Computed values

orthorhombic Y2SiGe (space group #38) was studied in rev-vdW-DF2 (remark: doubtful: it includes the strain energy of another functional's geometry), where its enthalpy of mixing ΔH_mix from the Cmcm end members YSi and YGe equals 9.949 meV per atom.
monoclinic Y4Si3Ge (space group #8) was studied in WC (remark: doubtful: it includes the strain energy of another functional's geometry), where its enthalpy of mixing ΔH_mix from the Cmcm end members YSi and YGe equals 4.340 meV per atom.